GGA-PBEsol predicts that hexagonal TiCo₆Ge₆ (P6/mmm) (ε_biax = -4.5% in the (0001) plane, all other strains zero) has a DOS near E_F (about ±0.4 eV) of 0.714 states/eV per atom and a direction-averaged in-plane stress σ_ip (positive for tension) of -25.57 GPa.
PBE+D4 gives trigonal Ga₅AlN₄P₂ (P3m1) ((0001) plane strained biaxially by -4.5%) a DOS near E_F (about ±0.4 eV) of 0.121 states/eV per atom.
r²SCAN predicts that Nb2CrCo3 (P63/mmc) has a DOS near E_F (about ±0.4 eV) of 1.139 states/eV per atom.
r²SCAN predicts that trigonal Ta₆CN₂ (P312) has a DOS near E_F (about ±0.4 eV) of 0.287 states/eV per atom.
GGA-PBE predicts that delta-MoN (P6₃mc) ((0001) plane strained biaxially by -1%) (remark: doubtful: the average over energy may be far from the value at the Fermi level itself, and can even change the other way) has a DOS near E_F (about ±0.4 eV) of 0.416 states/eV per atom.
PBE+D3(BJ) gives hexagonal NbW₂MoSe₈ (P6̄m2) a DOS near E_F (about ±0.4 eV) of 0.217 states/eV per atom.
GGA-PBEsol gives rhombohedral Na₂Mn₃NbO₈ (R3̄m) (remark: not the ground state) a DOS near E_F (about ±0.4 eV) of 0.495 states/eV per atom, a near-E_F spin polarization of 70.98 % and a maximum local spin moment of 3.215 Bohr magnetons.
GGA-PBEsol predicts that hexagonal NbSiC₂ (P6₃mc) has a DOS near E_F (about ±0.4 eV) of 0.405 states/eV per atom.